Simulation summary

Within r2SCAN, PtNi2Cu3(11-20) [P-6m2] (3.9 Å thick film) is found to have a work function of 4.62 eV. iron(10-10) [P6/mmm] (4.5 Å thick film) was studied in PBEsol+SOC, where its work function equals 4.30 eV. As measured, Fe (Im-3m) has a work function of 4.7 eV (approximate value, photoelectric). Within HSE06, the (100) surface of ScGe2 [Cmcm] (7.7 Å film) is found to have a work function of 3.22 eV. A (110)-oriented slab of Sc2CuS (roughly 10 angstroms thick, using the ordered phase's crystallographic axes, outermost scandium atoms replaced by lutetium) was studied in PBEsol, where its work function equals 3.06 eV. Sb4Te3(11-20) [R-3m] (4.3 Å thick film) was studied in r2SCAN (remark: doubtful), where its work function equals 4.50 eV. Within r2SCAN, the (110) surface of Ta3W4Cr [P4/mmm] (8.9 Å film) is found to have a work function of 4.78 eV. Within HSE06, NbWB(100) [Cmcm] (6.5 Å thick film) is found to have a work function of 4.17 eV. Within PBEsol, ScPt5Zn4(110) [P4/mmm] (6.1 Å thick film) is found to have a work function of 4.56 eV. Within r²SCAN+D4, the (101) surface of La2Cu2Ga [P4/mbm] (3.5 Å film) is found to have a work function of 2.63 eV. Within optB88-vdW, niobium monoxide(110) [Pm-3m] (3.9 Å thick film) is found to have a work function of 3.42 eV. TiV6Mo5(010) [Cmmm] (6.5 Å thick film) was studied in vdW-DF3-opt2, where its work function equals 4.95 eV. Within PBEsol, a (10-10)-oriented slab of La3RhNi2Sn3 (roughly 13 angstroms thick, using the ordered phase's crystallographic axes, outermost lanthanum atoms replaced by yttrium) is found to have a work function of 3.29 eV. Within PBEsol, CrSnO4(100) [I-4m2] (5.7 Å thick film) is found to have a work function of 5.01 eV. Within HSE06, Hf3FeRh2(101) [P4/mmm] (11.9 Å thick film) (remark: doubtful) is found to have a work function of 3.57 eV. Y3Ru2Au(110) [P4/mmm] (4.8 Å thick film) was studied in HISS, where its work function equals 2.91 eV. Ag4Al3(11-20) [R-3m] (4.3 Å thick film) was studied in LDA, where its work function equals 4.37 eV. Within HISS+SOC, Nb2Au(100) [P4/nmm] (10.1 Å thick film) is found to have a work function of 3.75 eV. Within PBEsol, Ca2Ag6Zn(0001) [P-3m1] (12.1 Å thick film) is found to have a work function of 4.20 eV. Within OFR2, a sheet of Hf3ZrSeTe7 [Cm] (2 layers) is found to have a work function of 4.76 eV. ordered W0.75Mo0.25C(100) [Imm2] (7.2 Å thick film) was studied in HSE06, where its work function equals 4.55 eV. Within PBEsol+D3(BJ), the (11-20) surface of Mg2Cd3S5 [R-3m] (5.6 Å film) is found to have a work function of 4.61 eV. Sc2Hf2N3(110) [C2/m] (9.1 Å thick film) was studied in PBEsol, where its work function equals 3.52 eV. Within HISS, the (100) surface of Mn3Ni [I4/mmm] (3.5 Å film) is found to have a work function of 3.61 eV. Within PBEsol, MnZrS3(001) [P2_1/m] (14.4 Å thick film) is found to have a work function of 5.11 eV. Within HSE06, a (110)-oriented slab of Sc3Pd2Zn (film thickness ~9 Å) is found to have a work function of 3.56 eV. Y6AuSe5(010) [C2/m] (6.1 Å thick film) was studied in HSE06, where its work function equals 2.78 eV. A (001)-oriented slab of BaNiGe (roughly 8 angstroms thick, using the ordered phase's crystallographic axes, outermost germanium atoms replaced by tin) was studied in TASK, where its work function equals 3.99 eV. Within PBEsol, ordered Hf0.5Ti0.5Ge2(110) [C2/m] (11.8 Å thick film) is found to have a work function of 4.36 eV. Within r2SCAN, a (100) film of NbPd (about 9 Å thick (on the ordered crystal's own axes), with Hf for the outermost Nb) is found to have a work function of 4.21 eV. Within HISS, the (001) surface of NbCo [Pnma] (7.5 Å film) is found to have a work function of 4.02 eV. Cu2Si(10-10) [P-62m] (4.0 Å thick film) was studied in HISS (remark: doubtful), where its work function equals 4.55 eV. Within r2SCAN, Ba2NiO4(001) [I4/mmm] (19.3 Å thick film) is found to have a work function of 3.14 eV.